First-principles data

r²SCAN predicts that a random solid solution of Bi1.5La0.5Sn2O7 (Fd-3m, cubic) (remark: The cell didn't keep the structure that is given, since the atoms of one kind of site moved 0.29 Å together, so its values are those of a distorted form) has a ΔH_mix of -15.9 meV/atom, an interaction parameter Ω of -0.467 eV per shared site, a density ρ of 7.91 g/cm3 and an excess volume over the linear Vegard interpolation between end members of 1.8 %.

r²SCAN gives a random solid solution of Sc0.1Y0.9VO4 (I4_1/a, tetragonal) a ΔH_mix of 3.5 meV/atom, an interaction parameter Ω of 0.232 eV per shared site, a density ρ of 4.73 g/cm3 and an excess volume over the linear Vegard interpolation between end members of 0.0 %.

r²SCAN gives a random alloy of Cu2Cd0.25Mg0.75SiSe4 (Pmn21) a ΔH_mix of 0.2 meV/atom, an interaction parameter Ω of 0.010 eV per shared site, a density ρ of 4.86 g/cm3 and an excess volume over the linear Vegard interpolation between end members of 0.0 %.

r²SCAN gives a random solid solution of Ba3V0.5P1.5O8 (R-3m, rhombohedral) a ΔH_mix of 1.2 meV/atom, an interaction parameter Ω of 0.040 eV per shared site, a density ρ of 5.20 g/cm3 and an excess volume over the linear Vegard interpolation between end members of 0.0 %.

r²SCAN predicts that a random solid solution of Ti0.119Ge0.881O2 (P4_2/mnm, tetragonal) has a ΔH_mix of 11.9 meV/atom, an interaction parameter Ω of 0.340 eV per shared site, a density ρ of 5.96 g/cm3 and an excess volume over the linear Vegard interpolation between end members of 0.1 %.

r²SCAN gives a random solid solution of GdLaSn2O7 (Fd-3m, cubic) a ΔH_mix of 1.4 meV/atom, an interaction parameter Ω of 0.030 eV per shared site, a net spin moment m_s of 0.00 Bohr magnetons per atom, a density ρ of 7.20 g/cm3 and an excess volume over the linear Vegard interpolation between end members of 0.0 %.

r²SCAN predicts that a random alloy of Mn0.5Sc0.5Ni (Pm-3m) has a ΔH_mix of 41.2 meV/atom, an interaction parameter Ω of 0.330 eV per shared site, a net spin moment m_s of 1.20 Bohr magnetons per atom, a density ρ of 6.47 g/cm3 and an excess volume over the linear Vegard interpolation between end members of 0.0 %.

r2SCAN+U predicts that a random solid solution of Ta2V0.75Fe0.25O6 (P4_2/mnm, tetragonal) has a ΔH_mix of 0.0 meV/atom, an interaction parameter Ω of 0.000 eV per shared site, a density ρ of 8.11 g/cm3 and an excess volume over the linear Vegard interpolation between end members of 0.0 %.

r²SCAN predicts that a random alloy of MgTa1.786Bi0.214O6 (P42/mnm) has a ΔH_mix of 6.8 meV/atom, an interaction parameter Ω of 0.318 eV per shared site, a density ρ of 7.81 g/cm3 and an excess volume over the linear Vegard interpolation between end members of 0.1 %.

r2SCAN+U predicts that a random solid solution of GdAl0.5V0.5O3 (Pnma, orthorhombic) has a ΔH_mix of 10.2 meV/atom, an interaction parameter Ω of 0.205 eV per shared site, a net spin moment m_s of 1.20 Bohr magnetons per atom, a density ρ of 7.40 g/cm3 and an excess volume over the linear Vegard interpolation between end members of 0.2 %.

r²SCAN predicts that a random solid solution of RuHf0.267Al0.733 (Pm-3m, cubic) has a ΔH_mix of -3.0 meV/atom, an interaction parameter Ω of -0.030 eV per shared site, a density ρ of 9.80 g/cm3 and an excess volume over the linear Vegard interpolation between end members of 0.7 %.

r²SCAN gives a random solid solution of Mo0.062Ga0.938P (F-43m, cubic) a ΔH_mix of 29.0 meV/atom, an interaction parameter Ω of 0.991 eV per shared site, a density ρ of 4.19 g/cm3 and an excess volume over the linear Vegard interpolation between end members of 0.2 %.

r²SCAN gives a random solid solution of CdSiP1.25As0.75 (I-42d, tetragonal) a ΔH_mix of 5.1 meV/atom, an interaction parameter Ω of 0.044 eV per shared site, a density ρ of 4.40 g/cm3 and an excess volume over the linear Vegard interpolation between end members of -0.1 %.

r²SCAN predicts that a random solid solution of Gd2Ti0.75Sn1.25O7 (Fd-3m, cubic) has a ΔH_mix of 5.0 meV/atom, an interaction parameter Ω of 0.118 eV per shared site, a net spin moment m_s of 0.00 Bohr magnetons per atom, a density ρ of 7.28 g/cm3 and an excess volume over the linear Vegard interpolation between end members of 0.0 %.

r²SCAN predicts that a random alloy of BiV0.75As0.25O4 (I41/a) has a ΔH_mix of -1.0 meV/atom, an interaction parameter Ω of -0.031 eV per shared site, a density ρ of 7.19 g/cm3 and an excess volume over the linear Vegard interpolation between end members of 0.0 %.

r²SCAN predicts that a random solid solution of Hf0.75Ti0.25P2 (Pnma, orthorhombic) has a ΔH_mix of 15.5 meV/atom, an interaction parameter Ω of 0.249 eV per shared site, a density ρ of 7.23 g/cm3 and an excess volume over the linear Vegard interpolation between end members of 0.4 %.

r²SCAN gives a random alloy of Mg0.733Tb0.267S (Fm-3m) a ΔH_mix of 91.5 meV/atom, an interaction parameter Ω of 0.936 eV per shared site, a density ρ of 4.07 g/cm3 and an excess volume over the linear Vegard interpolation between end members of 1.6 %.

r²SCAN predicts that a random solid solution of Ba0.35Sr0.65WO4 (I4_1/a, tetragonal) has a ΔH_mix of 6.4 meV/atom, an interaction parameter Ω of 0.168 eV per shared site, a density ρ of 6.33 g/cm3 and an excess volume over the linear Vegard interpolation between end members of 0.1 %.

r²SCAN gives a random solid solution of Ti2AlC0.25N0.75 (P6_3/mmc, hexagonal) a ΔH_mix of -8.1 meV/atom, an interaction parameter Ω of -0.172 eV per shared site, a density ρ of 4.27 g/cm3 and an excess volume over the linear Vegard interpolation between end members of -0.1 %.

r²SCAN predicts that a random solid solution of Zr0.75V0.25N (Fm-3m, cubic) has a ΔH_mix of 14.4 meV/atom, an interaction parameter Ω of 0.154 eV per shared site, a density ρ of 6.87 g/cm3 and an excess volume over the linear Vegard interpolation between end members of 2.6 %.

r²SCAN gives a random alloy of ZnTa1.5Sb0.5O6 (P42/mnm) a ΔH_mix of 2.8 meV/atom, an interaction parameter Ω of 0.068 eV per shared site, a density ρ of 7.95 g/cm3 and an excess volume over the linear Vegard interpolation between end members of 0.2 %.

r²SCAN predicts that a random solid solution of Zr3Ge0.25As0.75 (P4_2/n, tetragonal) has a ΔH_mix of -2.3 meV/atom, an interaction parameter Ω of -0.049 eV per shared site, a density ρ of 6.93 g/cm3 and an excess volume over the linear Vegard interpolation between end members of 0.0 %.

r²SCAN predicts that a random solid solution of Sn0.889Ge0.111 (Fd-3m, cubic) has a ΔH_mix of 19.2 meV/atom, an interaction parameter Ω of 0.194 eV per shared site, a density ρ of 5.57 g/cm3 and an excess volume over the linear Vegard interpolation between end members of 0.1 %.

r²SCAN gives a random solid solution of LaGdO3 (P-3m1, trigonal) a ΔH_mix of 12.1 meV/atom, an interaction parameter Ω of 0.121 eV per shared site, a density ρ of 7.46 g/cm3 and an excess volume over the linear Vegard interpolation between end members of 0.2 %.